Calculated properties

Calculations on w-Ga0.75Sc0.25N with 6.25% O on the anion sublattice and 2.08% compensating vacancies on the cation sublattice (0 GPa, Ga35Sc12N45O3 quasirandom supercell, single configuration, one polar domain) with DFT-r2SCAN (remark: the same calculation in r2SCAN+rVV10 missed its lab check) yield a piezo coefficient d33 of 9.1 pm/V, a piezo coefficient d31 of -3.8 pm/V, a piezo coefficient d15 of -3.4 pm/V and an effective d33,f of a film clamped by its substrate, along c of 5.73 pm/V. With HSE06 on r2SCAN geometries, we obtain for an In atom (bonded to 5 O at 2.07 to 2.19 Å) in amorphous InGaZnO4 of low density (4.75 g/cm³) (defect-free, quenched sample 3) (remark: such values missed their lab check, which had only other elements; a learned potential made the glass) a C_Q(¹¹⁵In) of 241 MHz. Calculations on an O atom (bonded to 2 In and 1 Ga; 2.94 Å from the defect) at an O vacancy holding one H (charge -1; as H on metal; the missing O was bonded to 3 In; nearest metals Ga at 1.6 Å, In at 2.1 Å, In at 2.1 Å, In at 2.2 Å and In at 3.9 Å) in amorphous 10:1:1 indium-gallium-zinc oxide with LAK on r2SCAN geometries (remark: such values missed their lab check; a learned potential made the glass; it may ionize in a larger cell; metals trap two of the electrons, and in HSE06 such forms are almost never as stable as charge +1) yield a nuclear quadrupole coupling constant C_Q of ¹⁷O of 3.78 MHz. With r2SCAN+rVV10, we obtain for TiN(111), with a full layer of O in the places of the next N (surface area of 0.93 nm² per cell) a WF of 5.63 eV. Calculations on the step in which adsorbed TaCl5 and adsorbed AlCl3 react to give adsorbed AlCl4 and adsorbed TaCl4 on Al-terminated Al3Ta(110) with RPBE//rev-vdW-DF2 (remark: this method puts whole depositions too far uphill; the program warned about an electronic state) yield an energy change of the surface reaction, each species adsorbed on its own of -0.61 eV. Calculations on an O atom (bonded to 2 In, 1 Ga and 1 Zn; to 1 In, 1 Ga and 1 Zn without the defect; 3.18 Å from the defect) at an O vacancy (charge 0; the missing O was bonded to 2 In and 2 Zn; nearest metals Zn at 1.6 Å, Zn at 1.9 Å, In at 2.1 Å, In at 2.5 Å and Ga at 3.4 Å) in amorphous 2:1:1 indium-gallium-zinc oxide with HSE06 on r2SCAN geometries (remark: such values missed their lab check; a learned potential made the glass) yield a nuclear quadrupole coupling constant C_Q of ¹⁷O of -3.24 MHz. Calculations on the gas-phase reaction MoCl(OiPr)4 → Mo(OiPr)4 + Cl with PBE0-D3(BJ) (remark: a ground state's spin is unsure) yield a reaction enthalpy for bond cleavage at 298 K of 332.7 kJ/mol and a reaction entropy at 298 K and 1 bar of 149 J/(mol K). With binary-encounter-Bethe (BEB) theory on Hartree-Fock orbitals with an ωB97M-V threshold, we obtain for gaseous RhCp(CO)(NMe3) (name: carbonyl(cyclopentadienyl)(trimethylamine)rhodium) (remark: not checked against measurements; Hartree-Fock's electronic state may differ from DFT's) a total cross section for ionization by electron impact at 8 eV of 0.552 Å², a total cross section for ionization by electron impact at 10 eV of 1.40 Å², a total cross section for ionization by electron impact at 12 eV of 2.72 Å², a total cross section for ionization by electron impact at 15 eV of 5.07 Å², a total cross section for ionization by electron impact at 20 eV of 10.7 Å² and a total cross section for ionization by electron impact at 30 eV of 19.8 Å². With HSE06-D3(BJ)//r2SCAN+rVV10, we obtain for the reaction MoO2Br2 → MoO2Br* + Br* on non-crystalline Al2O3 with 7.2 surface OH groups per square nanometer (A = 1.11 nm² per cell) (remark: not checked against measurements; one patch of a glass that a learned potential made; other bonds change too; the slab has a lower form) an E(adsorbed products) − E(separated reactants), with the surface annealed of -1.79 eV. Calculations on SiCl3OCH3 adsorbed on Si-terminated TaSi2(10-12) with r2SCAN+rVV10//rev-vdW-DF2 (remark: the same calculation in rev-vdW-DF2 missed its lab check on binding energies) yield a ΔG of adsorption at 200 °C and a pressure of 10 Pa, harmonic adsorbate model of 0.77 eV, a ΔG of adsorption at 300 °C and a pressure of 10 Pa, harmonic adsorbate model of 1.03 eV and a ΔG of adsorption at 400 °C and a pressure of 10 Pa, harmonic adsorbate model of 1.28 eV. Calculations on CH3C(C)CC(CH)CH2 adsorbed on Ru(10-15) with RPBE//rev-vdW-DF2 (remark: the same calculation in rev-vdW-DF2 missed its lab check) yield an E_f (vs. CH4(g), H2(g)) of 8.42 eV. With ωB97M-V/SMD//B3LYP-D4, we obtain for cleavage of the Si–O bond in Si(CH3)3-OH, a molecular model of low-k organosilicate glass, by the F⁻ ion in water (3 extra explicit H2O, [etchant] = 1 M, associative pathway) (remark: this method missed its lab check) a gas-phase electronic term ΔE‡_gas of the Gibbs energy of activation at 25 °C of -20.9 kJ/mol, a continuum solvation contribution to the Gibbs energy of activation at 25 °C of 58.8 kJ/mol, a zero-point energy contribution to the Gibbs free energy of activation at 25 °C of 3.2 kJ/mol, a ΔH_therm contribution to ΔG‡(25 °C) of -2.1 kJ/mol and an entropic contribution (−TΔS‡) to the Gibbs free energy of activation at 25 °C of 57.4 kJ/mol.